First-principles data

Rb2CdCr2O8·2H2O (P-1, triclinic) / DFT (r2SCAN) / gap slope with pressure -5.3 meV/GPa / computed gap slope with log volume 0.16 eV / computed least direct gap slope with log volume -0.01 eV / hydrostatic bulk modulus 30.6 GPa
Mg3In2S6 (P3m1) / r2SCAN+rVV10 / gap slope with pressure 40.2 meV/GPa / computed gap slope with log volume -2.61 eV / computed least direct gap slope with log volume -3.05 eV / hydrostatic bulk modulus 64.8 GPa
YAg(CO3)2 (C2/c, monoclinic) / DFT (r2SCAN) / gap slope with pressure -0.7 meV/GPa / computed gap slope with log volume 0.04 eV / computed least direct gap slope with log volume -0.08 eV / hydrostatic bulk modulus 55.9 GPa
CsRbMgF4 (I4mm, tetragonal) / DFT (r2SCAN) / gap slope with pressure 162 meV/GPa / computed gap slope with log volume -6.11 eV / computed least direct gap slope with log volume -6.57 eV / hydrostatic bulk modulus 37.8 GPa
BaCaMgBi2 (Cmc21) / r2SCAN+rVV10 / gap slope with pressure -84.7 meV/GPa / computed gap slope with log volume 2.83 eV / computed least direct gap slope with log volume 2.49 eV / hydrostatic bulk modulus 33.4 GPa
GeS (P2_1/m, monoclinic) / r2SCAN+rVV10 / gap slope with pressure -191 meV/GPa / computed gap slope with log volume 4.73 eV / computed least direct gap slope with log volume 3.64 eV / hydrostatic bulk modulus 24.7 GPa [experimental value: GeS (alpha-SnS type, Pnma): bulk modulus = 40.7 GPa]
La3Gd5O12 (I2_12_12_1, orthorhombic) / DFT (r2SCAN) / gap slope with pressure 16.3 meV/GPa / computed gap slope with log volume -2.18 eV / computed least direct gap slope with log volume -2.44 eV / log moment slope with log volume 0.02 / hydrostatic bulk modulus 134 GPa
NaErCl4 (P2/c, monoclinic) / r2SCAN+rVV10 (remark: 4f levels left out) / gap slope with pressure -74.8 meV/GPa / computed gap slope with log volume 1.82 eV / computed least direct gap slope with log volume 1.62 eV / hydrostatic bulk modulus 24.3 GPa
BaHf(BO3)2 (R-3c, rhombohedral) / DFT (r2SCAN) / gap slope with pressure -4.4 meV/GPa / computed gap slope with log volume 0.38 eV / computed least direct gap slope with log volume 0.38 eV / hydrostatic bulk modulus 87.7 GPa
LiBi3O4Br2 (Amm2, orthorhombic) / DFT (r2SCAN) / gap slope with pressure -10.0 meV/GPa / computed gap slope with log volume 0.41 eV / computed least direct gap slope with log volume -0.36 eV / hydrostatic bulk modulus 41.4 GPa
NbSeO5 (P1, triclinic) / r2SCAN+rVV10 / gap slope with pressure -38.2 meV/GPa / computed gap slope with log volume 1.48 eV / computed least direct gap slope with log volume 1.97 eV / hydrostatic bulk modulus 38.7 GPa
CaYAgTe2Se (Cmcm) / r2SCAN+rVV10 / gap slope with pressure -44.0 meV/GPa / computed gap slope with log volume 2.16 eV / computed least direct gap slope with log volume 1.86 eV / hydrostatic bulk modulus 49.1 GPa
scheelite-type NaIO4 / DFT (r2SCAN) / gap slope with pressure -25.0 meV/GPa / computed gap slope with log volume 0.85 eV / computed least direct gap slope with log volume 0.66 eV / hydrostatic bulk modulus 33.8 GPa
GdScO3 (P6_3/mmc, hexagonal) / DFT (r2SCAN) / gap slope with pressure 1.6 meV/GPa / computed gap slope with log volume -0.26 eV / computed least direct gap slope with log volume -0.26 eV / log moment slope with log volume 0.02 / hydrostatic bulk modulus 161 GPa
Zn2MoO4(SeO3) (P2_1, monoclinic) / DFT (r2SCAN) / gap slope with pressure -38.3 meV/GPa / computed gap slope with log volume 1.65 eV / computed least direct gap slope with log volume 1.75 eV / hydrostatic bulk modulus 43.1 GPa
C4H7CdN3O6S (P-1, triclinic) / r2SCAN+rVV10 / gap slope with pressure -57.9 meV/GPa / computed gap slope with log volume 1.43 eV / computed least direct gap slope with log volume 1.50 eV / hydrostatic bulk modulus 24.8 GPa